Calculated properties

r2SCAN+rVV10 run on monoclinic (P21/c) Hf0.5Zr0.5O2 with Sc on 6.25% of the cation sites and compensating vacancies on 1.56% of the O sites, clamped to the polar phase's (001) plane at -1% biaxial strain, in its own lowest orientation, one quasi-random Hf15Zr15Sc2O63 cell finished: effective coordination number of Sc = 6.2, mean bond length of Sc = 2.119 Å, effective coordination number of Hf = 6.6, mean bond length of Hf = 2.115 Å, effective coordination number of Zr = 6.6, mean bond length of Zr = 2.127 Å